DFT results

tungsten diselenide (0001) covered by cadmium tin arsenide (110) by r²SCAN+rVV10 -> interfacial work of separation 0.256 J/m^2, minimum interfacial distance 3.34 angstrom, interfacial dipole energy 0.0571 eV
monoclinic bismuth vanadate (010) covered by Ba2ZnSb2(010) by r²SCAN+rVV10 -> interfacial work of separation 1.05 J/m^2, minimum interfacial distance 2.64 angstrom, interfacial dipole energy -2.13 eV
thulium oxyiodide (001) covered by yttrium iodide (0001) by r²SCAN+rVV10 -> interfacial work of separation 0.195 J/m^2, minimum interfacial distance 4.12 angstrom, interfacial dipole energy -0.0162 eV
Imma MgB7(010) on Pnma LaLuO3(001) by r²SCAN+rVV10 with HSE06 band edges -> valence band offset ΔE_v (positive if lower in the substrate) 2.04 eV, conduction band offset ΔE_c (positive if lower in the substrate) -2.36 eV
yttrium orthoaluminate (001) covered by titanium aluminum carbide 312 (0001), coincidence cell 2 by r²SCAN+rVV10 -> minimum interfacial distance 1.99 angstrom, interfacial dipole energy 1.60 eV
Fm-3m Au(111) on R-3m RbHoS2(0001), fit 2 by r²SCAN+rVV10 with HSE06 band edges (remark: this method failed a lab check: a barrier's change between two metals on one substrate; 4f levels left out) -> Schottky barrier Φ_n 2.87 eV, Schottky barrier Φ_p 0.284 eV
lead(II) oxide (100) grown on titanium dioxide (101) [P4_2/mnm] by r²SCAN+rVV10 with HSE06 band edges -> valence band offset ΔE_v (positive if lower in the substrate) 2.11 eV, conduction band offset ΔE_c (positive if lower in the substrate) 1.64 eV
silicon(111) covered by CaZnF4(112), coincidence cell 2 by r²SCAN+rVV10 -> minimum interfacial distance 1.67 angstrom
SrMg2As2(10-11) covered by silicon carbide (100) [F-43m], coincidence cell 2 by r²SCAN+rVV10 -> minimum interfacial distance 2.01 angstrom
P63/mmc Ti2InN(10-10) on P3121 Te(10-10) by r²SCAN+rVV10 -> minimum interfacial distance 2.59 angstrom, interfacial dipole energy -0.816 eV
1L-MoSTe/1L-indium monoselenide by r²SCAN+rVV10 with HSE06 band edges -> conduction band offset ΔE_c (positive if lower in the bottom layer) 0.756 eV
cuprous oxide (111) grown on 6H silicon carbide (0001)B by r²SCAN+rVV10 with HSE06 band edges -> valence band offset ΔE_v (positive if lower in the substrate) 0.171 eV, conduction band offset ΔE_c (positive if lower in the substrate) -0.791 eV
hafnium ditelluride/1L-PdS2 contact by r²SCAN+rVV10 with HSE06 band edges (remark: this method failed a lab check: a barrier's change between two contacts, against spectra) -> Schottky barrier Φ_n 0.862 eV, Schottky barrier Φ_p 1.37 eV
interface between silver(001) and SrO-terminated strontium titanate (001) by r²SCAN+rVV10 (remark: this method failed a lab check: a work of adhesion's change between two substrates) -> interfacial work of separation 0.690 J/m^2, work of adhesion W_ad (at most 2γ_metal) 0.685 J/m^2, contact angle 118 deg
indium phosphide (100) covered by BaMg2P2(10-11), coincidence cell 4 by r²SCAN+rVV10 -> interfacial work of separation 0.990 J/m^2, minimum interfacial distance 2.59 angstrom, interfacial dipole energy -1.36 eV
lanthanum lutetium oxide (001) covered by protactinium nitride (110) by r²SCAN+rVV10 (remark: this method failed a lab check: work of separation) -> interfacial work of separation 1.90 J/m^2
Pca21 ZrO2(100) on I222 Ag2BaSnSe4(001) by r²SCAN+rVV10 -> interfacial work of separation 0.681 J/m^2, minimum interfacial distance 2.14 angstrom, interfacial dipole energy 0.106 eV
AuW on amorphous SiO2 by r²SCAN with HSE06 band edges (remark: a learned potential made the glass; doubtful) -> Schottky barrier Φ_p 4.89 eV
strontium orthovanadate (01-15) covered by tantalum diboride (0001), coincidence cell 2 by r²SCAN+rVV10 (remark: this method failed a lab check: work of separation) -> interfacial work of separation 1.89 J/m^2
P-1 Ca2V2O7(101) on Pca21 HfO2(100) by r²SCAN+rVV10 -> interfacial work of separation 1.16 J/m^2, minimum interfacial distance 2.00 angstrom, interfacial dipole energy -0.894 eV
Ga0.4375Al0.5625P/Ga0.8125Al0.1875As heterostructure on GaAs0.75P0.25(001) by HSE06 + SOC -> conduction band offset ΔE_c (positive if lower in the first layer) 0.302 eV, valence band offset ΔE_v (positive if lower in the second layer) -0.645 eV, calculated energy gap of the first layer 1.93 eV, calculated energy gap of the second layer 1.59 eV
copper indium diselenide (110) grown on HgCdTe2(100) [zincblende (110)] by r²SCAN+rVV10 with HSE06 band edges -> valence band offset ΔE_v (positive if lower in the substrate) 0.0148 eV, conduction band offset ΔE_c (positive if lower in the substrate) 0.324 eV
1L-boron nitride/1L-In2Se3-tet by r²SCAN+rVV10 with HSE06 band edges -> conduction band offset ΔE_c (positive if lower in the bottom layer) 2.95 eV
In0.8125Al0.1875As0.1875P0.8125/In0.875Ga0.125As0.4375P0.5625 on InP(001) by HSE06 + SOC -> conduction band offset ΔE_c (positive if lower in the first layer) -0.364 eV, valence band offset ΔE_v (positive if lower in the second layer) -0.217 eV, calculated energy gap of the first layer 1.52 eV, calculated energy gap of the second layer 0.939 eV